{"compound": "Si2=N• dangling bond near the Si₃N₄/polar Al₀.₂₅Ga₀.₇₅N interfaces", "system": "5.4 Å into the amorphous Si3N4 from interface 1, the metal face, (0001), of Al0.25Ga0.75N against Si3N4", "method": "HISS", "remark": "one site in one model; shallow levels aren't counted", "stable charge with the Fermi level at the VBM of Al0.25Ga0.75N [e]": 1, "stable charge with the Fermi level at the CBM of Al0.25Ga0.75N [e]": -1}
{"compound": "H interstitial near the Al₂O₃/Al₀.₂₅Ga₀.₇₅N(0001) interface", "system": "4.6 Å into the amorphous Al2O3 from interface 2, the N face, (000-1), of Al0.25Ga0.75N against Al2O3, bonded to 1 O at charge +1, bonded to 2 Al at charge -1", "method": "DFT (r2SCAN)", "remark": "one site in one model; shallow levels aren't counted; its depth differs with its charge", "stable charge with the Fermi level at the VBM of Al0.25Ga0.75N [e]": 1, "stable charge with the Fermi level at the CBM of Al0.25Ga0.75N [e]": -1}